Computed values

Ba3GaN3 [P63/m] by HSE06 -> theoretical Eg^dir 1.28 eV
Ba2CdO3 [Immm] by r2SCAN -> net spin moment 0.00 μ_B/atom
GeSF2 [I-4m2, no. 119] by an optimally tuned hybrid (PBE-based) -> tuned short-range exact-exchange mixing parameter 25.7 %, spread of the Wannier function used for tuning 1.35 Å²
columbite-type SnO2 by r2SCAN, of the electrons alone -> birefringence 0.042, index of refraction 2.046; vs measured: SnO2 (cassiterite, P42/mnm): size of the birefringence = 0.096 (at 589 nm, mean value, natural mineral); SnO2 (rutile, P42/mnm): refractive index = 2.006
Li2BaSnS4 [I-42m] by r2SCAN+rVV10 -> maximum eigenvalue of the hole effective-mass tensor 1.74 m_0, splitting between the top two valence bands at the VBM 0.47 eV, smallest splitting between the lowest and next conduction bands near the conduction band minimum 1.56 eV, minimum splitting between the top two valence bands near the VBM 0.34 eV
BaNdGaO4 [P212121] by r2SCAN, for one domain at 0 K -> abs(d33) 0.0 pC/N
Tl2BaSnSe4 (thallium barium tin selenide) [I-42m, no. 121] by r2SCAN (remark: without LO-TO splitting) -> highest phonon wavenumber at q = 0 (without LO–TO splitting) 216 cm⁻¹
Ti-Mo-Zn compound Ti4Mo3Zn [Im-3m, no. 229] by PBEsol with the coupling to phonons -> Sommerfeld coefficient 45.27 mJ/(mol K²)
VH2 (vanadium hydride) [I4/mmm, no. 139] by r2SCAN+rVV10 -> volumetric mass density 4.48 g/cm^3, E_compound − E_competing phases -125 meV/atom, atomization energy per atom 3.50 eV per atom, total density of states (TDOS) at EF 0.41 per eV per atom; vs measured: VH2 (Fm-3m): density = 4.55 g/cm³, cohesive energy = 3.42 eV per atom
ordered K0.2Na0.8Cl [C2/m, no. 12] by HSE06 -> theoretical Eg^dir 6.53 eV
KLiBe2F6 [P42/n] by r2SCAN, on the structure from r2SCAN+rVV10 -> optical relative permittivity at the r²SCAN level 1.70
TiV2Re [Fm-3m] by r2SCAN -> net spin moment 0.43 μ_B/atom
K3Ag3As2 (potassium silver arsenide) [R-3m, no. 166], temperature: 600, bands: hse06, doping: 20 by Boltzmann transport at a constant relaxation time (r2SCAN's bands fitted to HSE06's, with spin-orbit coupling) -> CRTA Seebeck coefficient α at a p-type carrier density of 10²⁰ cm⁻³ and 600 K 247 μV K⁻¹, transport effective mass of holes for p = 10²⁰ cm⁻³ at 600 K 1.21 m_0, p-type Fermi surface complexity factor Nv*K* at 10²⁰ cm⁻³ and 600 K 1.4, p-type PF_max (600 K, τ = 10 fs) 34.1 μW/(cm K²), maximum p-type power factor along the best axis at 600 K (τ = 10 fs) 58.3 μW/(cm K²), p-type power factor anisotropy at 600 K (best-axis peak over worst-axis value at the same doping) 2.4
HfH3 [Pm-3n] by r2SCAN -> volumetric mass density 11.04 g/cm^3, E_compound − E_competing phases 86 meV/atom, total density of states (TDOS) at EF 0.18 per eV per atom
NaNbS2 (sodium niobium sulfide) [P63/mmc, no. 194] by r2SCAN -> theoretical Eg^dir 1.53 eV
Ca-Au-Al compound CaAu2Al [P63/mmc, no. 194] by PBE -> net spin moment 0.00 μ_B/atom